Crystal, Space group, Functional, Result
Na3HS, Pm-3m, the Bethe-Salpeter equation (on r²SCAN's bands), binding energy of the lowest singlet exciton by the Bethe-Salpeter equation 0.695 eV; height of the first bright exciton above the lowest singlet 0.000 meV; total oscillator strength of the first bright exciton 15.61 per nm³; best-polarised oscillator strength of the first bright exciton 15.6 per nm³; height of the lowest singlet exciton above the lowest triplet 250.3 meV
M′-type samarium orthotantalate, -, r2SCAN meta-GGA, mean screening shift of O 1s 1.55 eV
AuScS2, R-3m, r2SCAN meta-GGA, electronic permittivity 7.28
Cd2ZnGe3O9, P-3, r2SCAN meta-GGA, "hole mass in the heaviest direction 6.23 mₑ; holes' distance to the next band at their edge 0.08 eV; electrons' least distance to the next band, among the states near their edge 1.27 eV; holes' least distance to the next band, among the states near their edge 0.00 eV; distance from the electrons' edge to the other spin's 0.00 eV; distance from the holes' edge to the other spin's 0.00 eV"
LiCuSb, R-3m, r2SCAN meta-GGA, energy of formation -0.33 eV/atom
GeP2S, Pmn21, r²SCAN+rVV10, density-of-states mass of the electrons 0.83 mₑ; electron mass in the lightest direction 0.27 mₑ; electron mass in the heaviest direction 0.47 mₑ; electrons' distance to the next band at their edge 0.71 eV; density-of-states mass of the holes 0.65 mₑ; hole mass in the lightest direction 0.44 mₑ
Mg2ZnP2, P3m1, r2SCAN meta-GGA, static permittivity 23.7
CaLaHg4, P6/mmm, linear response in PBEsol, electron-phonon coupling λ 0.56
CaIn4P4, P-3m1, DD-r²SCANH with spin-orbit coupling, excess of the least direct gap over the band gap by DD-r2SCANH 0.00 eV
Hf4RuPd, P4/mmm, DFT (PBE), theoretical band gap 0.00 eV
LiPt2In, P4/mmm, DFT (PBEsol), phonon-limited resistivity at 300 K 4.6 μΩ cm
Mg2Cd, Cmcm, PBEsol with the coupling to phonons, Sommerfeld coefficient γ 2.83 mJ/(mol K²)